compound  space group  system  theory  remark  defect formation energy [eV]
Al5In2P3Sb4  Cm, no. 8  Va_Sb[0] center (site 2 of 4), relative to the pure elements, supercell of 42 atoms  OFR2  doubtful: it includes the strain energy of another functional's geometry  3.44